When the recoil ejection of WCl2 from the surface of Cl/W(110) at a coverage of 7.1 atoms/nm² (outward-normal kick to the whole WCl2 group incl. shared ligands, 10 W-W and 4 Cl-W bonds to the surface, W 1.93 Å below the highest atom, 0.85 nm² cell, 0 K, single trajectory at 11.87 eV recoil) is calculated with r²SCAN molecular dynamics, the maximum substrate atom displacement at the moment of WCl2 escape is 0.20 Å.